Computed values

At the ωB97M-V//ωB97X-D3(BJ) level, the gas-phase dissociation IrCp⁺ → Ir⁺ + Cp (remark: not checked against measurements; includes a large, rough spin-orbit shift; a ground state's spin is unsure) shows a dissociation energy at 0 K of 5.37 eV.

According to ωB97M-V//ωB97X-D3(BJ), the gas-phase dissociation ClO3F⁺ → ClO2F⁺ (as loosely held pieces) + O (remark: not checked against measurements) has a dissociation energy at 0 K of 1.76 eV.